Calculated properties

Compound, Symmetry, Theory, Result
Ta5As4, I4/m, r2SCAN meta-GGA, rms displacement along one axis at 298 K (Ta) 0.057 Å; rms displacement along one axis at 298 K (As) 0.066 Å
NaHoNiWO6, P21, r²SCAN+U, rms displacement along one axis at 298 K (Na) 0.110 Å; rms displacement along one axis at 298 K (Ho) 0.066 Å; rms displacement along one axis at 298 K (Ni) 0.065 Å; rms displacement along one axis at 298 K (W) 0.056 Å; rms displacement along one axis at 298 K (O) 0.078 Å